{"compound": "SiH2I2 on the Si-terminated IrSi(011) surface (axes b < a < c) with a precoverage of 8.9 Cl per nm²", "system": "surface cell area 1.57 nm²", "method": "RPBE//rev-vdW-DF2", "remark": "the same calculation in rev-vdW-DF2 missed its lab check on clean surfaces; it may split as it lands", "E_ads (negative if bound) [eV]": 0.23}
{"compound": "SiMe3Cl adsorbed on Si(111), with one OH on each top Si atom", "system": "undissociated, 0.87 molecules/nm²", "method": "ωB97M-V//r²SCAN+rVV10", "remark": "not checked against measurements; an idealized termination", "adsorption energy E_ads (negative = exothermic) [eV]": -0.44}
{"compound": "Zr(NEtMe)4 adsorbed on bare rutile TiO2(110)", "system": "undissociated, 0.65 molecules/nm²", "method": "r²SCAN+rVV10", "remark": "not checked against measurements; partly dissociated, with a bond stretched by over 18%; depends on the slab's thickness; at best metastable, as a reacted form is lower in r2SCAN+rVV10; a bond of the surface opens", "adsorption energy E_ads (negative = exothermic) [eV]": -1.84}
{"compound": "CH3OH adsorbed on the Ru(10-15) surface with 1.8 preadsorbed acetylacetonate ligands per nm²", "system": "1.69 nm² cell, acac: acetylacetonate", "method": "optB88-vdW//rev-vdW-DF2", "remark": "the same calculation in rev-vdW-DF2 missed its lab check on clean surfaces", "E_ads (negative if bound) [eV]": -1.43}
{"compound": "TiI4 adsorbate on gamma-TiAl(110) (Al termination) precovered with H at 8.8 nm⁻²", "system": "surface cell area 1.37 nm²", "method": "optB88-vdW//rev-vdW-DF2", "remark": "the same calculation in rev-vdW-DF2 missed its lab check on clean surfaces", "E_ads (negative if bound) [eV]": -2.79}
{"compound": "H2(ads) on Si-terminated t-WSi2(112) (Cl precoverage = 8.0 nm⁻²)", "system": "surface cell area 1.24 nm²", "method": "rev-vdW-DF2", "remark": "this method missed its lab check on clean surfaces; the surface itself rearranges; the layer has a lower arrangement that the search missed; may include a further rebuilding of the surface", "E_ads (negative if bound) [eV]": -0.07, "adsorption energy difference from the bare surface (positive if weaker) [eV]": 0.00}
{"compound": "pyrrole adsorbed on bare monoclinic ZrO2(-111)", "system": "undissociated, 0.75 molecules/nm²", "method": "ωB97M-V//r²SCAN+rVV10", "adsorption energy E_ads (negative = exothermic) [eV]": -1.34}
{"compound": "Al(CH3)2Cl adsorbed on the I-precovered (5.2 nm⁻²), Al/Sc-terminated Al3Sc(111) surface", "system": "surface cell area 1.16 nm²", "method": "r²SCAN+rVV10//rev-vdW-DF2", "remark": "the same calculation in rev-vdW-DF2 missed its lab check on clean surfaces; the layer rearranges into a higher form than its reference, and a lower one may exist", "E_ads (negative if bound) [eV]": -0.97}